DFT results

C12H7CuN6O2 in P21
functional: r²SCAN+rVV10
mean Bader charge (Cu): 0.94 e
mean Bader charge (C): 0.70 e
mean Bader charge (O): -1.21 e
mean Bader charge (N): -1.35 e
mean Bader charge (H): 0.17 e

BaCa$_{2}$Zn$_{2}$Si$_{2}$ (barium calcium zinc silicide) in R$\bar{3}$m
functional: r²SCAN
mean Bader charge (Ba): 1.19 e
mean Bader charge (Ca): 1.23 e
mean Bader charge (Zn): -0.43 e
mean Bader charge (Si): -1.40 e

Fe$_{3}$Ni$_{20}$B$_{6}$ (iron nickel boride) in Fm$\bar{3}$m
functional: r²SCAN
mean Bader charge (Fe): 0.69 e
mean Bader charge (Ni): -0.02 e
mean Bader charge (B): -0.30 e

Mg$_{2}$Hf$_{2}$Zr intermetallic in I4/mmm
functional: r²SCAN
mean Bader charge (Mg): 0.88 e
mean Bader charge (Hf): -1.18 e
mean Bader charge (Zr): 0.60 e

ScHfC (scandium hafnium carbide) in Pmmn
functional: r²SCAN
mean Bader charge (Sc): 1.34 e
mean Bader charge (Hf): 1.02 e
mean Bader charge (C): -2.36 e

lanthanum aluminum germanide (LaAlGe) in P6$_{3}$/mmc
functional: r²SCAN
mean Bader charge (La): 1.32 e
mean Bader charge (Al): 0.97 e
mean Bader charge (Ge): -2.30 e

potassium germyl (KGeH$_{3}$) in P2$_{1}$/m
functional: r²SCAN
mean Bader charge (K): 0.84 e
mean Bader charge (Ge): 0.54 e
mean Bader charge (H): -0.46 e

CaCuScS$_{3}$ (calcium copper scandium sulfide) in Pnma
functional: r²SCAN
mean Bader charge (Ca): 1.55 e
mean Bader charge (Cu): 0.44 e
mean Bader charge (Sc): 1.85 e
mean Bader charge (S): -1.28 e